Computed values

rhombohedral Sn3GeC2Pb2 in R3m, No. 160 by PET-MAD-S 1.6 (machine-learned potential) (remark: doubtful: the cell and its end members may not have kept one structure) → enthalpy of mixing ΔH_mix from the R3m end members Sn3Ge3Pb2 and Sn3C3Pb2 168.4 meV/atom